Calculations on an O monovacancy in KPa(AsO4)2 [P-3m1, no. 164] (defect at 2d (1/3, 2/3, 0.01), optimal synthesis conditions for its formation) with r2SCAN with HSE06 band edges (remark: further charges may be stable; The perfect crystal gains by a distortion that a defect or a carrier set off in another calculation, so it is probably unstable at 0 K, and these numbers are for the undistorted form; Its formation energy is below zero at every Fermi level, so either the crystal takes up this defect in bulk, or a competing phase that would limit it isn't listed) yield a formation energy with Fermi level in mid gap of -0.39 eV.

With r2SCAN with HSE06 band edges, we obtain for a H interstitial defect in Mg3P2 (magnesium phosphide) [Ia-3, no. 206] (optimal growth conditions for forming the defect) a formation energy with Fermi level in mid gap of 1.20 eV.